Compound & Symmetry & Theory & Largest lasting moment of a d shell in the paramagnet [μB] & Largest instantaneous moment of a d shell [μB] & Mass enhancement of the quasiparticles \\
\hline
NbS$_{2}$ & P4$_{2}$/mnm & PBEsol+DMFT & 0.176 & 1.678 & 1.143 \\